Mo3 Sb2 Ti3 (space group R32, rhombohedral) by PET-OMat-S (machine-learned potential) -> lowest zone-centre optic mode frequency (negative when imaginary) 110.1 cm-1
stannite-type Cu$_2$CdSnSe$_4$, +1.5% [001] uniaxial strain by PET-MAD-S 1.6 (machine-learned potential) -> lowest zone-centre optic mode frequency (negative when imaginary) 51.64 cm-1
C1 Mo1 (space group Cmcm, orthorhombic), P = 12 GPa by DFT (r2SCAN) -> lowest zone-centre optic mode frequency (negative when imaginary) 134.9 cm-1
N1 P3 Pt2 (space group P2$_1$, monoclinic), -4.5% uniaxial deformation along [010], cell otherwise fixed by MACE-MPA-0 (machine-learned potential) -> lowest zone-centre optic mode frequency (negative when imaginary) 93.45 cm-1